Task: estimate the PBE+D3(BJ) result for monoclinic InS (No. 12).
Answer: mean spacing of the layers 3.960 Å

Q: What does HSE06 give for a sheet of Sn2S3Se (Pm) (2 layers)?
A: The electron affinity is 5.26 eV.

Task: estimate the r2SCAN result for orthorhombic MgZn2O3 (No. 36) (remark: doubtful: it includes the strain energy of another functional's geometry).
Answer: energy of formation -2.08 eV per atom

Task: estimate the optB88-vdW result for the monoclinic PtAs2(001) surface (No. 12) (5.5 Å thin film).
Answer: work function 4.55 eV